1. amorphous GeS2, reaction Ge-S + HBr → Ge-Br + H-S of one molecule with one Ge-S bond, at one 2.35 Å bond picked for a low transition state, with the attacked Ge bonded to 2 S, and the leaving S to 2 Ge at an angle of 83° to the bond: r2SCAN+rVV10 (remark: barely checked against measurements; a learned potential made the glass; probably about 0.2 eV too low, to judge by coupled cluster on molecules) transition-state energy relative to the gas-phase molecule and pristine glass -0.17 eV